Calculated properties

boron nitride [F-43m], Ni dopant on a B site, neutral charge state, spin moment 3 μB, defect density 1×10²⁰ cm⁻³; PBEsol (partly with r2SCAN force constants) + T-matrix and Boltzmann transport (remark: the same calculation in r2SCAN missed its lab check; leaves out scattering by the defect's spin or reorientation; from a small supercell, whose images affect the defect strongly); mean phonon-defect scattering rate from the mass change alone (3 THz): 0.41 ns⁻¹; mean phonon-defect scattering rate from the mass change alone (4 THz): 1.6 ns⁻¹; mean phonon-defect scattering rate from the mass change alone (6 THz): 16 ns⁻¹; mean phonon-defect scattering rate from the mass change alone (8 THz): 170 ns⁻¹; mean phonon-defect scattering rate from the mass change alone (12 THz): 130 ns⁻¹; mean phonon-defect scattering rate from the mass change alone (16 THz): 70 ns⁻¹
Ir [Fm-3m], interstitial O, most stable site, O next to 4 Ir; DFT (r2SCAN); shortest O-Ir distance: 1.95 Å; distance of O from the nearest ideal Ir site: 1.67 Å
the Ru vacancy on Si-terminated CsCl-type RuSi(111), ideal cut, lowest-energy termination; DFT (r2SCAN) (remark: not checked against measurements; this ideal face wouldn't be stable in equilibrium); Vineyard attempt frequency: 260 THz; magnitude of the saddle's imaginary frequency: 2.9 THz
hydroxylated m-HfO2(-111) with 2.3 terminal and 2.3 bridging OH groups per nm², gain peak (mostly the O-H stretch of hydrogen-bonded OH bonded to two Hf) in the infrared difference spectrum (after less before, reacting groups only, field normal to the surface, 20 cm-1 line width) of the step O-H* + SiMe2(NMe2)2 → O-SiMe2(NMe2)* + HNMe2, computational cell 1.3 nm² in area; r2SCAN+rVV10 (remark: such values missed their lab check in r2SCAN+rVV10; the product may have lower forms); harmonic wavenumber: 3552 cm-1